Calculated properties

r2SCAN+rVV10 run on Ba2Ge3Si (space group Imm2) finished: magnetic moment = 0.00 μ_B/atom
r2SCAN run on Al3Ga2LiO8 (space group P4332) finished: magnetic moment = 0.00 μ_B/atom
r2SCAN+U run on V10BaO17 (space group C2/c) (remark: the magnetic order is undecided) finished: magnetic moment = 0.36 μ_B/atom
r2SCAN+rVV10 run on AlBeMgAgTe4 (space group P3m1) finished: magnetic moment = 0.00 μ_B/atom
r2SCAN run on TiLa2N3 (space group C2/c) finished: magnetic moment = 0.00 μ_B/atom
r2SCAN run on VLiO2 (space group P63/mmc) finished: magnetic moment = 0.00 μ_B/atom
r2SCAN run on BaSr2Sc6Zr6Sb6S3 (space group Immm) finished: magnetic moment = 0.00 μ_B/atom
r2SCAN run on zircon-type LuVO4 (space group I41/amd) finished: magnetic moment = 0.00 μ_B/atom
r2SCAN run on Hf3Sc2B2C4 (space group Cmcm) finished: magnetic moment = 0.00 μ_B/atom
r2SCAN run on Al4Ca7Ge6 (space group Amm2) finished: magnetic moment = 0.00 μ_B/atom
r2SCAN run on ZnIrHf (space group Cmcm) finished: magnetic moment = 0.00 μ_B/atom
r2SCAN run on Sc4Hf4C6Bi (space group P2/m) finished: magnetic moment = 0.00 μ_B/atom
r2SCAN+rVV10 run on GaSe (space group C2/m) finished: magnetic moment = 0.00 μ_B/atom
r2SCAN run on MgSiO3 (space group Pmma) finished: magnetic moment = 0.00 μ_B/atom
r2SCAN run on Ga2Ti2O (space group R-3m) finished: magnetic moment = 0.00 μ_B/atom
PBEsol run on Th2YC6 (space group C2/c) finished: magnetic moment = 0.00 μ_B/atom